Computed values

r2SCAN+SOC gives a (110)-oriented thorium digermanide surface (I41/amd, #141) (thickness t = 7.1 Å) a work function φ of 3.83 eV.
PBE gives a (010)-oriented PdAuSn8 surface (C222, #21) (thickness t = 5.9 Å) an average nearest-neighbor distance of 2.795 angstrom, a slab thickness between the outermost nuclei of 2.776 angstrom and a shortest interatomic distance of 2.785 angstrom.
PBE+D3(BJ) gives a 2D sheet of BiSbSe3 (R3m, #160) (1L) (remark: doubtful) an EA of 4.95 eV.
WC predicts that ZnCd3Te3Se (R3m) (remark: doubtful: it includes the strain energy of another functional's geometry) has a mixing enthalpy with respect to P-43m ZnCd3Te4 and P-43m ZnCd3Se4 of 10.88 meV atom⁻¹.
LDA predicts that a (010)-oriented slab of BaSnS2 (film thickness ~12 Å) has an EA of 2.30 eV.
SevenNet-0 (machine-learned potential) predicts that La3Ti2AlO9 (P-3m1, #164) has a cell volume per atom of 11.9 Å³ per atom.
LDA gives the (100) surface of β-Sn (I41/amd) (11.6 Å film) a work function φ of 4.31 eV. In the lab, it shows a work function of 4.4 eV ((100) face).
rev-vdW-DF2 predicts that CdPTe3 (R-3, #148) has a calculated direct band gap of 0.501 eV.
PBE predicts that a neutral missing Fe atom in skutterudite iron triantimonide (supercell size: 32 atoms) has a density of states N(E) averaged over approximately E_F ± 0.4 eV of 0.719 states/eV per atom, a spin polarization near E_F of -44.59 %, a net μ_spin per cell of 4.846 Bohr magnetons and a maximum spin magnetic moment on a single atom of 1.010 Bohr magnetons.
PET-OMAD-S (machine-learned potential) predicts that a (110)-oriented chalcopyrite silver indium sulfide surface (I-42d, #122) (thickness t = 8.4 Å) has a surface energy of 0.39 J/m2.
HSE06@PBE gives KLaC4 (C2, #5) a calculated largest spacing between adjacent energy levels near the Fermi level of 3.720 eV and a calculated E_gap (HOMO-LUMO) of 3.720 eV.
rSCAN gives a neutral missing Re atom in Na2Re2AsP (P4mm, #99) ((001) biaxial strain ε = +3%, 24-atom cell, relative to the pure elements) (remark: doubtful: it includes the strain energy of another functional's geometry) a defect formation energy of -0.27 eV.